orthorhombic Ca2Si in Pnma, uniaxial [010] strain of -1%
functional: GGA-PBEsol
remark: doubtful: the gap is so narrow that the bands may be inverted
conduction-band effective mass: 0.20 m_e